Formula & Case & Theory & Remark & log10 of the reactive uptake coefficient at 300 °C, excluding site blocking by the layer \\
\hline
the reaction Mo(C6H6)2* → Mo(cyclo[CCHCHCHCHCH])(C6H6)* + H* on Mo(110) precovered with 1.1 C6H6 per nm² & 1.75 nm² cell & harmonic transition-state theory on rev-vdW-DF2 & this method missed its lab check on clean surfaces' barriers; any barrier to entering the layer is left out; may be too fast, as any rise to the separated fragments isn't counted & 0.0 \\
bond-breaking step HCOOH* → COOH* + hydrogen adatom on rhodium (111) with a preadsorbed CO density of 6.0 nm⁻² & simulation cell of 1.01 nm² in the surface plane & harmonic transition-state theory on r2SCAN+rVV10//rev-vdW-DF2 & the same calculation in rev-vdW-DF2 missed its lab check on clean surfaces' barriers; any barrier to entering the layer is left out; the slab's lower magnetic state isn't used & 0.0 \\
reaction Ru(C6H6)(tmm)* → Ru(CH2C(CH)CH2)(C6H6)* + H* on Ru(0001) precovered with 12.6 O per nm² & 1.59 nm² cell, tmm: trimethylenemethane & harmonic transition-state theory on RPBE//rev-vdW-DF2 & the barrier may be too low, as DFT didn't follow the whole path; any barrier to entering the layer is left out & -26.8 \\
splitting of adsorbed O$_2$ into 2 oxygen adatoms on the (111) surface of iridium precovered with 1.2 ethylcyclopentadienyl ligands per square nanometer & simulation cell of 1.61 nm² in the surface plane & harmonic transition-state theory on rev-vdW-DF2 & this method missed its lab check on clean surfaces' barriers; any barrier to entering the layer is left out & 0.0 \\